First-principles data

| compound | symmetry | functional | remark | result |
|---|---|---|---|---|
| Na2SeO4 | Cmcm | LDA | - | hole effective mass (harmonic mean over directions) 3.008 m0 |
| Hf5SSe9 | P3m1 | LDA | - | hole effective mass (harmonic mean over directions) 0.246 m0 |
| monoclinic Ta$_{5}$Au | C2/m | r2SCAN | - | D(E) averaged from about 0.2 eV below to about 0.2 eV above E$_{F}$ 0.744 states/eV per atom |
| TaOBr2I | C2/m | LDA | doubtful | electron effective mass 2.40 m0 |